the gas-phase ligand exchange InF3 + Si(CH3)3(N(CH3)2) → In(N(CH3)2)F2 + SiF(CH3)3 was studied in r²SCAN-D4//ωB97X-D3(BJ) (remark: not checked against measurements), where its activation enthalpy at 298 K (from separated reactants, singlet path) equals -67.0 kJ/mol. Within LAK on r²SCAN geometries, a Ga atom (bonded to 4 O at 1.81 to 1.87 Å) (the lower in coupling of 2 such) in amorphous In-Ga-O with In:Ga = 1:5 (defect-free, quenched sample 6) (remark: such values missed their lab check; a learned potential made the glass) is found to have a quadrupole coupling C_Q of ⁷¹Ga of -15.4 MHz. Within DD-PBE0 on HSE06 geometries, a Ge(Ga)-Mg(Ga) pair in β-Ga2O3 (C2/m, #12) (charge +1, spin 1/2, on the Ga site with 4 O at a mean 1.84 Å and the Ga site with 6 O at a mean 2.00 Å, about C1 symmetry, nucleus: Ga with 4 O at 1.82 to 1.90 Å, 1.9 Å from the atom with the most spin, the higher in isotropic coupling's size of 2 such) (remark: the isotropic part lacks core polarization) is found to have an isotropic ⁶⁹Ga hyperfine coupling a of -56.9 MHz and an axial ⁶⁹Ga hyperfine coupling b (A∥ = a + 2b) of -0.79 MHz. Within HSE06 on r²SCAN geometries, an In atom (bonded to 5 O; 3.79 Å from the defect) at interstitial H (charge -1; as H on metal; nearest metals Zn at 1.6 Å, Ga at 1.7 Å, Zn at 3.0 Å, Ga at 3.2 Å and In at 3.3 Å) in a-InGaZnO4 model prepared by cooling at 3 K/ps (remark: such values missed their lab check, which had only other elements; a learned potential made the glass; usually not the lowest form at this charge) is found to have a quadrupole coupling C_Q of ¹¹⁵In of 199 MHz.